| Crystal | Case | Method | Result |
|---|---|---|---|
| [Sn(C6H4O7)(H2O)]²⁻ dissolved in water | distorted seesaw, singlet, ligand bound by 1 alcohol O and 2 carboxyl O; ligand, in any protonation state: citrate | ωB97M-V/SMD//B3LYP-D4 with no outer waters | Sn charge in Knizia's intrinsic atomic orbital scheme 1.08 e; IAO charge on the 2-hydroxypropane-1,2,3-tricarboxylate ligand -3.09 e; IAO charge on the water ligand 0.01 e; IAO charge on the most positive H 0.407 e |
| [Sn(CH2N5)(OH)(H2O)2] dissolved in water | distorted seesaw, singlet, ligand bound by 1 ring N; ligand, in any protonation state: 5-aminotetrazolate | ωB97M-V/SMD//B3LYP-D4 with no outer waters | Sn charge in Knizia's intrinsic atomic orbital scheme 1.08 e; intrinsic atomic orbital charge on the 5-aminotetrazolate ligand -0.66 e; hydroxo ligand charge q(OH) from IAO population analysis -0.59 e; IAO charge per coordinated H2O (avg.) 0.08 e; IAO charge on the most positive H 0.424 e |